cesium potassium bromide CsK8Br (I4/mmm, No. 139), (116) surface; r2SCAN+rVV10; WF: 2.1 eV
Nb5S4 (I4/m); r²SCAN; bulk modulus B: 143 GPa
copper gold tantalum telluride CuAu2TaTe4 (P-42m, No. 111), temperature: 600, bands: hse06, carriers: electrons, doping: 19; AMSET without the carriers' screening of phonons (r2SCAN's bands fitted to HSE06's, with spin-orbit coupling); n-type Seebeck coefficient S (10¹⁹ cm⁻³, 600 K, AMSET): -493 μV/K; peak n-type thermoelectric power factor S²σ at 600 K from AMSET: 22.4 μW/(cm K²); maximum n-type power factor along the best axis at 600 K (AMSET): 37.0 μW/(cm K²); thermoelectric power factor (PF) anisotropy ratio, best/worst axis, with electron doping optimised for the best axis (AMSET, T = 600 K): 2.5; peak n-type ZT at 600 K with an assumed lattice thermal conductivity: 0.96
palladium germanide Pd8Ge (Cmmm, No. 65); r2SCAN, intrinsic part, bands filled at 300 K; r2SCAN SHC: 562 ħ/e S/cm; r2SCAN spin Hall conductivity with spin polarization parallel to the spin current: 331 ħ/e S/cm